- TaCuRb2S4(100) surface [Fddd], slab thickness = 4.1 Å: r²SCAN γ_surf 1.07 J/m^2
- Pt4Sn [Imma], (001) surface, 7.3 Å film: HSE (remark: doubtful: it includes the strain energy of another functional's geometry) γ_surf 1.69 J/m^2
- Sc2Co2Zn [Immm], (100) surface, 7.9 Å film: r2SCAN+rVV10 γ_surf 2.00 J/m^2
- BiIn2Ni2(11-20) surface [P3m1], slab thickness = 8.8 Å: HSE (remark: doubtful: it includes the strain energy of another functional's geometry) γ_surf 0.67 J/m^2
- Cu2NiRh(010) surface [C2/m], slab thickness = 5.1 Å: r²SCAN (remark: doubtful) γ_surf 2.16 J/m^2
- Rh4VMg3(10-10) surface [R-3m], slab thickness = 6.2 Å: r²SCAN γ_surf 2.04 J/m^2
- Hf2IrSi2 [Immm], (100) surface, 7.5 Å film: HSE12+SOC (remark: doubtful: it includes the strain energy of another functional's geometry) γ_surf 2.78 J/m^2
- rhombohedral NdOF(0001) surface, slab thickness = 13.0 Å: GGA-PBEsol (remark: doubtful: the run may have ended in a false, metastable or unconverged electronic or spin state) γ_surf 0.98 J/m^2
- Pb2HfRuO6 [I4/m], (100) surface, 11.3 Å film: MACE-MPA-0 (machine-learned potential) γ_surf 0.90 J/m^2
- CsI2Br [Pnma], (001) surface, 9.7 Å film: PET-MAD-S 1.6 (machine-learned potential) γ_surf 0.11 J/m^2
- ZnSc2Mg(110) surface [Fm-3m], slab thickness = 4.8 Å: PET-OMAD-S (machine-learned potential) γ_surf 1.07 J/m^2
- RhMoZr2(110) surface [Fm-3m], slab thickness = 4.6 Å: GGA-PBEsol γ_surf 2.09 J/m^2
- NbNiCuAl [F-43m], (110) surface, 6.3 Å film: r2SCAN+rVV10 γ_surf 2.26 J/m^2
- Pt2Te(11-20) surface [P63/mmc], slab thickness = 7.8 Å: GGA-PBEsol γ_surf 1.25 J/m^2
- In2Te(100) surface [C2/m], slab thickness = 12.9 Å: MACE-MPA-0 (machine-learned potential) (remark: doubtful) γ_surf 0.26 J/m^2
- orthorhombic LaYO3 [Pnma], (100) surface, 9.1 Å film: HSE γ_surf 1.05 J/m^2
- GaSc4GeC2(11-20) surface [P-6m2], slab thickness = 6.5 Å: HISS (remark: doubtful: it includes the strain energy of another functional's geometry) γ_surf 1.51 J/m^2
- HfSe(100) surface [I41md], slab thickness = 10.6 Å: r²SCAN γ_surf 1.41 J/m^2
- Zr6ZnSb2 [P-62m], (10-10) surface, 19.8 Å film: r²SCAN γ_surf 1.68 J/m^2
- W4Ti3(100) surface [Fmm2], slab thickness = 7.9 Å: r2SCAN+rVV10 γ_surf 3.31 J/m^2
- PdNb2Si2(100) surface [P4/mbm], slab thickness = 12.8 Å: r²SCAN γ_surf 2.46 J/m^2
- VTi2WC4(11-20) surface [R3m], slab thickness = 7.5 Å: GGA-PBEsol γ_surf 3.43 J/m^2
- WTaN(11-20) surface [P3m1], slab thickness = 7.6 Å: vdW-DF (remark: doubtful: it includes the strain energy of another functional's geometry) γ_surf 2.25 J/m^2
- Cu2Ca2PAs(11-20) surface [P-6m2], slab thickness = 8.1 Å: optB86b-vdW (remark: doubtful: it includes the strain energy of another functional's geometry) γ_surf 1.20 J/m^2